Crystal; Space group; Case; Theory; Mean outward shift of the defect site's first shell of neighbours [Å]; Largest shift of a host atom [Å]
BaTi2Nb2O6; P4/mmm, tetragonal; neutral titanium monovacancy, 33-atom host supercell; r2SCAN; 0.188; 0.234
GaB2P2Sb; P3m1, trigonal; neutral antimony-on-boron antisite defect (next to 3 P and 1 Sb), 24-atom host supercell; r2SCAN; 0.398; 0.456
Mg2Cd3ZnSe6; Cm, monoclinic; neutral magnesium monovacancy (site 1 of 2), 36-atom host supercell; r2SCAN; -0.055; 0.129
Mg2PbSnSe4; Pmm2, orthorhombic; neutral selenium monovacancy (site 2 of 4), 32-atom host supercell; HSE06; -0.052; 0.398
AgAlGeS4; I-4; neutral Ge vacancy, 35-atom cell; r2SCAN; -0.549; 0.952
Hf2CoAl3; P63/mmc, hexagonal; neutral hafnium monovacancy, 36-atom host supercell; PBEsol; 0.016; 0.153
Pd4AuZn5; P4/mmm, tetragonal; neutral zinc monovacancy (site 1 of 3), 40-atom host supercell; r2SCAN; -0.039; 0.111
Sb3AsTe3; C2/m, monoclinic; neutral antimony-on-arsenic antisite defect, 42-atom host supercell; rVV10; 0.126; 0.127